Within rev-vdW-DF2, NH2* on Rh(111) bearing 2.5 pre-adsorbed N,N′-dimethylacetamidinate (Me-amd) ligands per nm² (1.57 nm² cell, Me-amd: N,N'-dimethylacetamidinate) is found to have a net adsorbate charge (Bader partitioning of the electron density) of -0.28 e, an adsorption-induced work function change of -0.09 eV and a highest adsorbate normal-mode frequency (harmonic approximation) of 3402 cm-1.
SiHI2 adsorbed on Si-terminated NiSi2(111) precovered with 15.6 Ni per nm² (1.15 nm² cell) was studied in rev-vdW-DF2, where its net adsorbate charge (Bader partitioning of the electron density) equals 0.05 e, its adsorption-induced work function change equals -0.12 eV and its highest adsorbate normal-mode frequency (harmonic approximation) equals 1482 cm-1.
Within r2SCAN+rVV10, Hf(NMe2)4 adsorbed on GaN(0001), with three Cl for every four top Ga atoms (coverage 0.95 per nm², intact) (remark: the gap nearly closes, so it's sensitive to the cell and method; the slab has an unscreened polarization field) is found to have a Bader net charge on the adsorbed molecule or its fragments of 0.13 e and an adsorbate-induced shift of the vacuum level of -0.49 eV.
Within r2SCAN+rVV10, atomic N adsorbed on hydroxylated monoclinic ZrO2(-111), with 2.3 terminal OH, 2.3 bridging OH and 2.3 H2O per nm² (coverage 0.75 per nm²) (remark: at best metastable, as a reacted form is lower in r2SCAN+rVV10; a bond of the surface opens) is found to have a Bader net charge on the adsorbed molecule or its fragments of -0.55 e, an adsorbate-induced shift of the vacuum level of -0.05 eV and an absolute Hirshfeld spin moment of the adsorbate of 0.57 μB.
Within rev-vdW-DF2, atomic H adsorbed on Mo(321) precovered with 1.8 PhEt per nm² (1.67 nm² cell, PhEt: ethylbenzene) is found to have a net adsorbate charge (Bader partitioning of the electron density) of -0.47 e, an adsorption-induced work function change of 0.16 eV and a highest adsorbate normal-mode frequency (harmonic approximation) of 1249 cm-1.
Within rev-vdW-DF2, Ru(CH2CHCHCH2)(PhEt) adsorbed on Ru(10-15) precovered with 1.2 PhEt per nm² (1.69 nm² cell, PhEt: ethylbenzene) (remark: an adsorbate's ring lies on the surface, and has nearly left its metal) is found to have a net adsorbate charge (Bader partitioning of the electron density) of -0.88 e, an adsorption-induced work function change of -0.37 eV and a highest adsorbate normal-mode frequency (harmonic approximation) of 3083 cm-1.
Within rev-vdW-DF2, MoOCl4 adsorbed on Si-terminated Mo3Si(110) precovered with 3.0 N(CH3)2 per nm² (1.35 nm² cell) is found to have a net adsorbate charge (Bader partitioning of the electron density) of -2.37 e, an adsorption-induced work function change of 1.24 eV and a highest adsorbate normal-mode frequency (harmonic approximation) of 572 cm-1.
Within rev-vdW-DF2, SiH(CH3)3 adsorbed on Cl-precovered Ir(111) with 7.8 Cl atoms per nm² (1.03 nm² cell) (remark: the search may have missed a lower arrangement of the layer) is found to have a net adsorbate charge (Bader partitioning of the electron density) of 0.01 e, an adsorption-induced work function change of 0.12 eV and a highest adsorbate normal-mode frequency (harmonic approximation) of 3016 cm-1.
Within r2SCAN+rVV10, Pt(MeCp)Me3 adsorbed on hydroxylated β-Ga2O3(010), with 5.8 terminal OH and 5.8 bridging OH per nm² (coverage 0.73 per nm², intact) is found to have a Bader net charge on the adsorbed molecule or its fragments of 0.03 e and an adsorbate-induced shift of the vacuum level of -0.06 eV.
Co(CO)3(NO)(ads) on (Al,Co)-terminated CoAl(110) with CH3(ads) already present at 4.4 nm⁻² (0.91 nm² cell) was studied in rev-vdW-DF2 (remark: the layer rearranges into a higher form than its reference, and a lower one may exist), where its net adsorbate charge (Bader partitioning of the electron density) equals -2.15 e, its adsorption-induced work function change equals 1.30 eV and its highest adsorbate normal-mode frequency (harmonic approximation) equals 2023 cm-1.
Within rev-vdW-DF2, WCl adsorbed on Si-terminated tetragonal WSi2(112) precovered with 4.8 I per nm² (1.24 nm² cell) is found to have a net adsorbate charge (Bader partitioning of the electron density) of 0.03 e, an adsorption-induced work function change of -0.05 eV and a highest adsorbate normal-mode frequency (harmonic approximation) of 334 cm-1.
adsorbed Si2H6 on Si-terminated CoSi2(111) carrying 9.0 pre-adsorbed Cl per nm² (1.12 nm² cell) was studied in rev-vdW-DF2 (remark: the surface itself rearranges; may include a further rebuilding of the surface), where its net adsorbate charge (Bader partitioning of the electron density) equals 0.01 e, its adsorption-induced work function change equals 0.01 eV and its highest adsorbate normal-mode frequency (harmonic approximation) equals 2172 cm-1.
Within rev-vdW-DF2, CH2NCH on Si-terminated IrSi(011) (cell axes b < a < c) pre-covered with 7.6 Si/nm² (1.57 nm² cell) is found to have a net adsorbate charge (Bader partitioning of the electron density) of -1.45 e, an adsorption-induced work function change of -0.49 eV and a highest adsorbate normal-mode frequency (harmonic approximation) of 3129 cm-1.
hfac adsorbed on Al/Cu-terminated θ-CuAl2(101) (hfac: hexafluoroacetylacetonate) was studied in rev-vdW-DF2 (remark: the surface itself rearranges), where its net adsorbate charge (Bader partitioning of the electron density) equals -2.64 e, its ΔΦ_ads at an area of 1.88 nm² per adsorbate equals 0.18 eV and its highest adsorbate normal-mode frequency (harmonic approximation) equals 3034 cm-1.
Within rev-vdW-DF2, SiH4 adsorbed on Si-terminated tetragonal MoSi2(112) precovered with 8.1 Cl per nm² (1.24 nm² cell) (remark: the surface itself rearranges; the layer has a lower arrangement that the search missed; may include a further rebuilding of the surface) is found to have a net adsorbate charge (Bader partitioning of the electron density) of 0.02 e, an adsorption-induced work function change of -0.05 eV and a highest adsorbate normal-mode frequency (harmonic approximation) of 2189 cm-1.
atomic Cl on Ni2Si(100) (δ phase, axes b < a < c, Ni-terminated) precovered with 5.7 I per square nanometre (1.05 nm² cell) was studied in rev-vdW-DF2, where its net adsorbate charge (Bader partitioning of the electron density) equals -0.61 e, its adsorption-induced work function change equals -0.15 eV and its highest adsorbate normal-mode frequency (harmonic approximation) equals 247 cm-1.
Within r2SCAN+rVV10, ClF3 adsorbed on α-cristobalite SiO2(101) with 4.9 F per nm² (coverage 0.61 per nm², intact) is found to have a Bader net charge on the adsorbed molecule or its fragments of -0.03 e and an adsorbate-induced shift of the vacuum level of 0.06 eV.
CH2NH2 adsorbed on the Pt (111) facet was studied in rev-vdW-DF2, where its net adsorbate charge (Bader partitioning of the electron density) equals 0.21 e, its ΔΦ_ads at an area of 1.29 nm² per adsorbate equals -0.95 eV and its highest adsorbate normal-mode frequency (harmonic approximation) equals 3429 cm-1.
Within r2SCAN+rVV10, HfCp(NMe2)3 adsorbed on Si0.5Ge0.5(100), with OH on each dimer's Si and H on its Ge, on alternate sides of the row (coverage 0.82 per nm², intact) (remark: one random arrangement of the alloy) is found to have a Bader net charge on the adsorbed molecule or its fragments of 0.10 e and an adsorbate-induced shift of the vacuum level of -0.64 eV.
SiH2Cl adsorbed on Ru/Si-terminated CsCl-type RuSi(110) precovered with 7.2 Cl per nm² (0.97 nm² cell) was studied in rev-vdW-DF2, where its net adsorbate charge (Bader partitioning of the electron density) equals 0.24 e, its adsorption-induced work function change equals -0.16 eV and its highest adsorbate normal-mode frequency (harmonic approximation) equals 2156 cm-1.
Within rev-vdW-DF2, atomic F adsorbed on Si-terminated PtSi(011) (axes b < a < c) precovered with 10.1 Si per nm² (1.58 nm² cell) is found to have a net adsorbate charge (Bader partitioning of the electron density) of -0.86 e, an adsorption-induced work function change of 0.22 eV and a highest adsorbate normal-mode frequency (harmonic approximation) of 611 cm-1.
Hf(HN(CH3)2)(N(CH3)2)3N adsorbed on Hf/N-terminated HfN(100) was studied in rev-vdW-DF2, where its net adsorbate charge (Bader partitioning of the electron density) equals -1.44 e, its ΔΦ_ads at an area of 1.54 nm² per adsorbate equals -0.65 eV and its highest adsorbate normal-mode frequency (harmonic approximation) equals 3331 cm-1.
Within r2SCAN+rVV10, H2 adsorbed on fluorinated bixbyite In2O3(111) with 3.4 bridging F per nm² (coverage 0.56 per nm², intact) is found to have a Bader net charge on the adsorbed molecule or its fragments of 0.01 e and an adsorbate-induced shift of the vacuum level of -0.06 eV.
Within r2SCAN+rVV10, InMe3 adsorbed on GaAs(100)-(2×2), ending in As dimers with one H each (coverage 0.78 per nm², intact) (remark: at best metastable, as a reacted form is lower in r2SCAN+rVV10) is found to have a Bader net charge on the adsorbed molecule or its fragments of -0.12 e and an adsorbate-induced shift of the vacuum level of 0.24 eV.